DFT results

- quartz (silica) [No. 154], (0001) biaxial strain, ε = -0.5%: PBE+D4 (remark: doubtful: the differences between the cells may be largely numerical noise or rounding) m_e* 0.49 m₀; vs lab value: SiO2 (amorphous): electron mass = 0.5 m_e (film, tunnelling effective mass, thermally grown thin oxide, Fowler-Nordheim tunnelling)
- Bi5Ga6Sb [No. 25], uniaxially strained by +2.4% along [100]: DFT (PBEsol) electronic density of states near the Fermi level (within about 0.4 eV) 0.105 states/eV per atom, strain energy per atom 3.142 meV/atom, σ (uniaxial, tension positive) 1.278 GPa
- S5SeZn6 [No. 156], (0001) biaxial strain, ε = -1.5%: DFT (PBEsol) a-axis length 3.762 Å, cell parameter along the c axis 18.94 Å, density ρ 4.518 g/cm^3, mean NN distance 2.316 Å, shortest S–neighbor distance in the first coordination shell 2.301 Å, distance from S to its farthest first-shell neighbor 2.319 Å
- cubic SrTiO3 [Pm-3m]: DFT (PBEsol) (remark: doubtful) hole effective mass (harmonic mean over directions) 1.122 m₀